crystal, symmetry, case, theory, remark, result, experiment
RhPt3O8, P2/m, -, PBE, -, mean Pt-site bond distance (CN = 6) 2.024 angstrom, -
HfZrSe4, Pc, on the lattice of HfVSe4, HSE03, -, computed energy band gap 0.75 eV, -
TaC, P63/mmc, -, RPBE, -, bulk modulus B 251 GPa, "TaC (Fm-3m): bulk modulus = 330 GPa (298 K, isothermal)"
YTaO4, "Cmmm, No. 65", -, PBE, doubtful, electron band mass 0.90 mₑ, -
TaNb2N3, "Cm, No. 8", -0.8% isotropic strain within the (001) plane, r2SCAN, -, unit-cell parameter a 7.638 angstrom; b-axis lattice constant 2.925 angstrom; lattice parameter c 5.889 angstrom; ρ 10.55 g/cm³; average nearest-neighbour interatomic distance 2.212 angstrom; shortest bond length from Nb to its first coordination sphere 2.209 angstrom, -
MnSnO3, "R3c, No. 161", under 2.5 GPa, PBE, -, maximum spin magnetic moment on a single atom 4.802 μB, -
TiNi2Au, "Fm-3m, No. 225", -, LDA, -, D(E) averaged from about 0.2 eV below to about 0.2 eV above E_F 1.019 states/eV per atom; average v_F 3.119 10⁵ m/s, -
HfO2, P42/nmc, -, r2SCAN+D3(BJ), -, formation energy per atom -3.79 eV/atom, HfO2 (phase not stated): formation enthalpy = -1113.5 kJ/mol (298 K)
Ga2AlPAs2, "I-4m2, No. 119", -, PBE, doubtful, average high-frequency dielectric constant 11.60; direction-averaged n(0) 3.406, -
GeSi2O6, "C222, No. 21", -, LDA, -, computed lowest direct band-gap energy E_dir 4.666 eV, -
WMoIrAg, "Pmm2, No. 25", with the lattice vectors of WMoIrCu, LAK, -, D(E) averaged from about 0.2 eV below to about 0.2 eV above E_F 0.574 states/eV per atom; average v_F 4.508 10⁵ m/s, -
LaAlO3, "Imma, No. 74", "(001) biaxial strain, ε_∥ = -3%, ε_⊥ = 0", PBEsol, -, electron band mass 0.58 mₑ, -